First-principles data

Calculations on a (100) slab of LaPd7As2 (I4/mmm) (8.3 Å thick) with N12 yield a work function of 3.76 eV.
With DFT-r2SCAN, we obtain for a (0001) slab of Ni3AuBi8 (R-3) (3.7 Å thick) a work function of 3.93 eV.
Calculations on a sheet of Ta2Mo3S10 (Cm) (thickness 1 layer) with HSE06+D3(BJ) yield a work function of 6.10 eV.
With DFT-HSE06, we obtain for the (11-20) surface of Hf2ZrN2 (R3m) (6.4 Å film) a work function of 3.50 eV.
Calculations on a (110) film of MgZrNi2 (film thickness ~9 Å) with TASK yield a work function of 3.56 eV.
Calculations on a (100) slab of CaMnAsH (P4/nmm) (7.6 Å thick) with mBEEF yield a work function of 3.37 eV.
With HSE03, we obtain for the (11-20) surface of NiSiP2 (P3m1) (6.9 Å film) a work function of 5.45 eV.
With DFT-PBEsol, we obtain for a (100) slab of YRu2CP (Cmcm) (3.7 Å thick) a work function of 4.25 eV.
Calculations on a (11-20) slab of Hf4GeC2Bi (P-6m2) (6.7 Å thick) with DFT-PBEsol yield a work function of 3.69 eV.
Calculations on the (100) surface of CaAuAl (P4/nmm) (10.7 Å film) with DFT-PBEsol yield a work function of 3.71 eV.
Calculations on a (110) slab of tetragonal cerium dicarbide (10.5 Å thick) with DFT-r2SCAN yield a work function of 2.46 eV. Experimentally, CeC2 (I4/mmm) has a work function of 2.49 eV.
Calculations on the (110) surface of MoFe2Pt3 (P4/mmm) (3.8 Å film) with DFT-HSE06 yield a work function of 4.87 eV.
Calculations on a (110) slab of VPd2Cu (P4/mmm) (5.8 Å thick) with DFT (LDA) yield a work function of 4.85 eV.
Calculations on a (110) slab of Ti4CN3 (P2/c) (7.6 Å thick) with optB88-vdW yield a work function of 3.14 eV.
With HSE12s, we obtain for the (11-20) surface of MnCu3Al6 (P3m1) (4.1 Å film) a work function of 4.38 eV.
With r²SCAN+D3(BJ)-ATM, we obtain for a (100) slab of ordered ZrIn0.5Al0.5 (I-4m2) (10.4 Å thick) a work function of 3.85 eV.
With DFT-r2SCAN, we obtain for a (001) slab of Pt8Sn (I4/mmm) (5.9 Å thick) a work function of 5.49 eV.
Calculations on a (110) slab of TaWMoSi6 (I4mm) (4.5 Å thick) with r²SCAN+SOC yield a work function of 4.43 eV.
Calculations on a (10-10) slab of Ca2Pd6Ge3 (P-62m) (18.9 Å thick) with DFT-PBEsol yield a work function of 3.67 eV.
With DFT-HSE06, we obtain for a (110) slab of RhNiAl2 (Fm-3m) (8.3 Å thick) a work function of 4.97 eV.
Calculations on the (110) surface of Sc4ZrNi5 (P4/mmm) (4.4 Å film) with DFT-PBEsol yield a work function of 3.33 eV.
With DFT-r2SCAN, we obtain for a (110) slab of TaWCr2 (Fm-3m) (8.6 Å thick) a work function of 4.78 eV.
With optB88-vdW, we obtain for a (100) slab of Pd2Cu2Sn (C2/m) (12.6 Å thick) a work function of 4.65 eV.
With DFT (LDA), we obtain for a (11-20) slab of Ti4AuZnC2 (P-6m2) (7.6 Å thick) a work function of 3.38 eV.